Computed values

Calculations on CsGaCdBr6 (P312) (on the lattice of CsScCdBr6) with MACE-MPA-0 (machine-learned potential) yield a min. optical phonon freq. at Γ (imag. as negative) of 22.26 cm⁻¹.